{"compound": "orthorhombic Sc4S3O4", "space_group": "No. 38", "method": "MACE-MPA-0+D3(BJ) (machine-learned potential)", "frequency of the highest optical mode at Γ in the computed cell [1/cm]": 557.3}
{"compound": "cubic barium lanthanum gold oxide Ba2LaAuO6", "space_group": "No. 225", "method": "PBEsol", "E_form [eV atom⁻¹]": -2.1}